| formula | space group | case | theory | remark | net moment [μB per atom] |
|---|---|---|---|---|---|
| wolframite-type FeVO4 | P2/c | (001) surface, 9.5 Å film | HSE06 hybrid DFT | not the ground state | 0.83 |
| PtCo$_{2}$ | - | film, in (001) orientation,, film thickness ~11 Å | r2SCAN meta-GGA | - | 1.44 |
| RhCoZnSn | F-43m | - | MS-B86bl | - | 0.27 |
| FeCo$_{2}$(101) slab | I4/mcm | 6.8 Å thick film | TASK | - | 2.25 |